DFT results

Within r²SCAN, a Pd atom occupying a C lattice site in 4H-silicon carbide in P63mc (4H polytype, hexagonal (h) C site, neutral) is found to have an off-centre shift of palladium relative to the lattice site of 0.48 Å.